First-principles data

* AuAl2 [Fm-3m], interstitial He, most stable site, He next to 8 Al and 6 Au: r2SCAN shortest He-Al distance 2.63 Å, shortest He-Au distance 3.00 Å, distance of He from the nearest ideal Al site 2.60 Å